Rb<sub>2</sub>HgZnF<sub>6</sub> in Fm-3m, #225 by HISS -> band gap calculated with HISS 4.73 eV, theoretical HISS minimum direct gap minus fundamental gap 0.00 eV
Li<sub>7</sub>ONTe in Ima2, #46 by HISS -> band gap calculated with HISS 4.25 eV, theoretical HISS minimum direct gap minus fundamental gap 0.11 eV
Cs2Li2Al3Cl13 in P1 by HISS -> band gap calculated with HISS 7.43 eV, theoretical HISS minimum direct gap minus fundamental gap 0.03 eV
Tl<sub>2</sub>PdBr<sub>6</sub> in Fm-3m, #225 by HISS -> band gap calculated with HISS 1.54 eV, theoretical HISS minimum direct gap minus fundamental gap 0.00 eV
SnGe4Te5 in R3m by HISS -> band gap calculated with HISS 0.67 eV, theoretical HISS minimum direct gap minus fundamental gap 0.18 eV
LaMg<sub>2</sub>H<sub>7</sub> in P4<sub>1</sub>2<sub>1</sub>2, #92 by HISS -> band gap calculated with HISS 3.92 eV, theoretical HISS minimum direct gap minus fundamental gap 0.34 eV
BaBiTeS<sub>2</sub> in Pm, #6 by HISS -> band gap calculated with HISS 0.69 eV, theoretical HISS minimum direct gap minus fundamental gap 0.17 eV
Rb2BaHfSi2O8 in #164 by HISS -> band gap calculated with HISS 6.74 eV, theoretical HISS minimum direct gap minus fundamental gap 0.18 eV
chalcopyrite copper aluminum sulfide in I-42d, #122 by HISS -> band gap calculated with HISS 3.63 eV, theoretical HISS minimum direct gap minus fundamental gap 0.00 eV; vs lab value: band gap 3.5 eV (chalcopyrite, 298 K)
CsKNiAs2 in Cmcm by HISS -> band gap calculated with HISS 1.95 eV, theoretical HISS minimum direct gap minus fundamental gap 0.33 eV
kermesite (antimony oxysulfide) in P-1, #2 by HISS -> band gap calculated with HISS 2.26 eV, theoretical HISS minimum direct gap minus fundamental gap 0.00 eV
LaAuSn in F-43m, #216 by HISS -> band gap calculated with HISS 0.34 eV, theoretical HISS minimum direct gap minus fundamental gap 0.71 eV